DFT results

Crystal & Case & Theory & Remark & Result \\
\hline
Ru(0001)-(2×2) with 0.25 ML of O in hcp sites & N atom (bonded to 2 C and Si) of intact adsorbed SiH3(NiPr2), surface concentration Γ = 0.99 nm⁻² & PBEsol ΔSCF on r2SCAN+rVV10 geometries & not checked against measurements; at best metastable, as a reacted form is lower; the hole is probably overscreened in this small cell & core-level N 1s binding-energy shift (relative to N bonded to 2 C and Si in gaseous SiH3(NiPr2), after adding the adsorbate-free surface's work function) -0.36 eV \\
zircon-type HfSiO$_4$ & vacant O site, spin-polarized, total moment 0 μB at charge state -2 and 1 μB at charge state -3 & HISS & the spin is unsure; a lower electronic state was found; such values missed their lab check & relaxation energy (charge -2, from the geometry of charge -3) 0.98 eV; Huang Rhys factor (charge -2, from the geometry of charge -3) 20; effective phonon energy (charge -2, along the -2/-3 configuration coordinate) 40 meV; relaxation energy (charge -3, from the geometry of charge -2) 0.90 eV; Huang Rhys factor (charge -3, from the geometry of charge -2) 18; effective phonon energy (charge -3, along the -2/-3 configuration coordinate) 39 meV \\